We ran DFT (PBE) on the (11-20) surface of In2GaAlN4 (space group P3m1) (8.4 Å film) and found that its surface formation energy is 1.25 J/m^2.

When the (101̄0) ScInGa₂O₆ surface (space group P3̄m1) (5.7-Å-thick slab) is calculated with DFT (PBE), the VBM depth below vacuum is 6.77 eV.

We ran DFT (PBE) on Sb₂STe₂ (space group C2/m) (remark: without LO-TO splitting) and found that its highest optical phonon frequency at Γ is 223 cm-1.

We ran MACE-MPA-0+D3(BJ) (machine-learned potential) on the neutral oxygen vacancy (site 2 of 2) in PbSnO₃ (space group Cmcm) (relative to the pure elements, supercell of 30 atoms) and found that its E_f is 3.83 eV.